Crystal, Symmetry, Case, Theory, Remark, Result
TaNb4VN6, P-6, -, LDA, -, density of states within about 0.4 eV of the Fermi level 0.234 states/eV per atom
Ta2NbC3, P-6m2, -3% uniaxial strain along [0001], optB88-vdW, -, density of states within about 0.4 eV of the Fermi level 0.406 states/eV per atom
alpha-Sr2VO4, I4/mmm, -, WC, -, density of states within about 0.4 eV of the Fermi level 0.286 states/eV per atom; spin polarisation near the Fermi level 77.43 %; largest spin moment on one atom 0.747 μB
Sr2TiIrO6, P4/mcc, -, r²SCAN, "doubtful: the average over energy may be far from the value at the Fermi level itself, and can even change the other way", density of states within about 0.4 eV of the Fermi level 0.306 states/eV per atom
W3TaS6Se2, Imm2, -, GFN1-xTB (tight binding), -, density of states within about 0.4 eV of the Fermi level 0.323 states/eV per atom
OsRu3B8, Amm2, -, PBE, -, density of states within about 0.4 eV of the Fermi level 0.233 states/eV per atom
Fe3NiB2, Cmcm, -, rSCAN, -, density of states within about 0.4 eV of the Fermi level 0.492 states/eV per atom; spin polarisation near the Fermi level -38.31 %; largest spin moment on one atom 2.550 μB
Mn6Pt5Cu, Pmmm, -1.6% biaxial strain in the (010) plane, PBE, -, density of states within about 0.4 eV of the Fermi level 0.613 states/eV per atom; spin polarisation near the Fermi level -18.96 %; largest spin moment on one atom 3.790 μB; energy relative to the unstrained cell 2.792 meV/atom